DFT results

1. Mg1 O2 V1 (Fd$\bar{3}$m): r2SCAN+U elastic shear modulus 118 GPa, elastic modulus (E) 289 GPa, Poisson ratio (ν) 0.23, calculated density 4.60 g/cm3, bulk modulus (K) 176 GPa, A$_{U}$ 0.14
2. Mg5Zn4Sn (P4/mmm): DFT (r2SCAN) optical reflectivity R at 450 nm 81 %, optical reflectivity R at 550 nm 76 %, optical reflectivity R at 633 nm 81 %, optical reflectivity R at 650 nm 84 %